compound  symmetry  case  functional  remark  average H2 desorption energy for complete release (RPA) [eV per molecule]
Sr6Mg7H26  C2/m  -  the RPA on a reaction (on r2SCAN's orbitals, with some energies from r2SCAN)  from its rivals and with the correction of another form of a product  1.31
Rb2AlH5  Pnma  reaction: emptying_H2  the RPA on a reaction (on r2SCAN's orbitals, with some energies from r2SCAN)  from its rivals  1.01
Rb2KMg3H9  P6_3/mmc  reaction: emptying_H2  the RPA on a reaction (on r2SCAN's orbitals, with some energies from r2SCAN)  from its rivals  1.19